[HSE06] L12 Pd3Sn [Pm-3m], (311) surface, 3.6 Å film (remark: doubtful): work function = 4.76 eV
[r2SCAN] NbAu4 intermetallic, slab cut parallel to the (0001) plane, ~12 Å slab cut parallel to {111} of the cubic parent structure, with Ni occupying the outermost Au sites (remark: doubtful): work function = 4.25 eV
[r2SCAN] Mn3Pt intermetallic [Pm-3m, No. 221], (311) slab, 5.4 Å thick film (remark: doubtful): work function = 3.90 eV
[r2SCAN] Ca2Mg4Zn intermetallic, slab cut parallel to the (0001) plane, ~15 Å thick, indexed on the ordered crystal's axes, outermost Mg replaced by Cd: work function = 4.05 eV
[HSE06] Au2Sn intermetallic [I4/mmm, No. 139], (001) slab, 12.7 Å thick film: work function = 4.51 eV
[r2SCAN] SrMgHfPt2 intermetallic [I-4m2, No. 119], (100) slab, 6.5 Å thick film: work function = 3.47 eV
[TPSS] strontium boride (SrB6) [Pm-3m, No. 221], (110) slab, 11.8 Å thick film: work function = 4.75 eV; vs experiment: SrB6 (Pm-3m): work function = 2.67 eV (thermionic emission)
[PBEsol] V5Al4 intermetallic [I4/mmm, No. 139], (110) slab, 6.1 Å thick film: work function = 4.62 eV